Simulation summary

Crystal; Symmetry; Case; Method; Remark; Result
Ni7Pd; P4/mmm; platinum at the nickel position (site 3 of 4), 14.3% Pt substitution; r2SCAN; -; "electronic density of states near the Fermi level (within about 0.4 eV) 1.169 states/eV per atom; spin polarization around the Fermi energy -70.83 %; total magnetization of the cell 5.098 μ_B; largest on-site spin moment 0.828 μ_B"
HfSe3TeTi; Pm; neutral selenium vacancy (site 2 of 3), periodic cell with 24 atoms; HSE06+D3(BJ); -; electronic density of states near the Fermi level (within about 0.4 eV) 0.353 states/eV per atom
CuRh4Sb3Sr2; P-4m2; neutral rhodium vacancy (site 3 of 3), periodic cell with 30 atoms; PBEsol; -; electronic density of states near the Fermi level (within about 0.4 eV) 0.593 states/eV per atom
AgCu2I4; I-4; tellurium at the iodine position, 1-in-20 replacement; r2SCAN; -; electronic density of states near the Fermi level (within about 0.4 eV) 0.749 states/eV per atom
In5S7; C2/m; selenium at the sulfur position (site 3 of 4), 1-in-21 replacement; HSE06; -; electronic density of states near the Fermi level (within about 0.4 eV) 0.116 states/eV per atom
NbO4Ti; Cm; -; HSE06; doubtful: the average over energy may be far from the value at the Fermi level itself, and can even change the other way; electronic density of states near the Fermi level (within about 0.4 eV) 0.327 states/eV per atom
La2IrPt3Ga4; P-4m2; neutral La vacancy, 30-atom cell; r2SCAN+rVV10; -; electronic density of states near the Fermi level (within about 0.4 eV) 0.512 states/eV per atom
AlB2-type B2Hf; -; manganese at the hafnium position, 1-in-8 replacement; LDA; -; "electronic density of states near the Fermi level (within about 0.4 eV) 0.164 states/eV per atom; total magnetization of the cell 3.065 μ_B; largest on-site spin moment 2.756 μ_B"
As2CaNi2Y; P-3m1; neutral arsenic vacancy, periodic cell with 24 atoms; HSE06; -; electronic density of states near the Fermi level (within about 0.4 eV) 0.317 states/eV per atom
AlNiPdTi; F-43m; neutral titanium vacancy, periodic cell with 32 atoms; mBEEF; -; electronic density of states near the Fermi level (within about 0.4 eV) 0.621 states/eV per atom
Zr2WTi2C5; R-3m; Si substituting for C (next to 6 Ti), 1 in 20; r2SCAN+SOC; -; electronic density of states near the Fermi level (within about 0.4 eV) 0.243 states/eV per atom
HfRhSn; P-62c; -; r2SCAN; -; electronic density of states near the Fermi level (within about 0.4 eV) 0.323 states/eV per atom